Computed values

When an Y substitutional on Si in 4H-SiC (4H polytype, quasi-cubic (k) Si site, neutral, 1 unpaired electron) is calculated with DFT-r2SCAN (remark: rough, as its electronic state depends on the k-points), the on-site force constant of Y (softest direction) is 16.3 eV/Å², the on-site force constant of Y (intermediate direction) is 18.4 eV/Å² and the on-site force constant of Y (stiffest direction) is 23.2 eV/Å².
When the reaction Ni(dmap)2* → Ni(CH3N(CH3)CH2C(CH3)O)(dmap)* + H* on Al/Ni-terminated NiAl(110) precovered with 7.3 CH3 per nm² (1.64 nm² cell, dmap: 1-dimethylamino-2-propoxide) is calculated with r2SCAN+rVV10//rev-vdW-DF2 (remark: the same calculation in rev-vdW-DF2 missed its lab check on clean surfaces' barriers; it binds differently on the clean surface), the energy of the transition state less that on the clean surface, both relative to the gas is 1.61 eV.
We ran r2SCAN molecular dynamics on the recoil ejection of SiBr from the surface of surface formed when 5.1 Br atoms per nm² are added to clean Si(100) with p(2×2) dimer buckling (kick along the outward normal to the group SiBr as a whole, which has 3 Si-Si bonds to the surface and whose Si lies 2.10 Å below the highest atom, 1.18 nm² cell at 0 K, one trajectory after a recoil of 17.2 eV) and found that its force pulling the SiBr back (at 77.57 fs) is 0.72 eV/Å, its force pulling the SiBr back (at 90.94 fs) is 0.32 eV/Å and its force pulling the SiBr back (at 102.69 fs) is 0.13 eV/Å.
We ran DFT-HSE06 on an O substitutional on As in luzonite-type Ga0.75Al0.25As (an ordered alloy) (remark: this method missed its lab check) and found that its transition level above valence band (+1/-1) is 1.02 eV and its transition level below conduction band (+1/-1) is 0.65 eV.